First-principles data

At the r2SCAN with semicore states level, an O atom (bonded to 1 In, 1 Ga and 2 Zn at 1.80 to 2.23 Å) in a-InGaZnO4 (cooling rate 3 K/ps) (sample 8, generated by quenching, no defect introduced) (remark: such values missed their lab check; a learned potential made the glass) shows a quadrupole coupling C_Q of ¹⁷O of -2.67 MHz.